Calculated properties

* SiO2 in P2_1/c, substitutional Ge on the Si site (GeSi) (site 3 of 4), 1 in every 16 substituted: LDA (remark: doubtful: it includes the strain energy of another functional's geometry) substitution energy 4.08 eV
* CdBeHg2Te4 in I-42m: PET-MAD-S 1.6 (machine-learned potential) bulk modulus K 43 GPa
* ordered Hf1.5Zr0.5Rh in P4/mmm, neutral vacant Rh site (VRh), 24-atom simulation cell: r²SCAN mean radial shift ⟨Δr⟩ of the defect's first neighbours (negative if inward) -0.026 angstrom, max. displacement of host atoms 0.051 angstrom
* CdZn3Te4 in R3m, In substituting for Cd, 1 in 4: GGA-PBEsol substitution energy 1.01 eV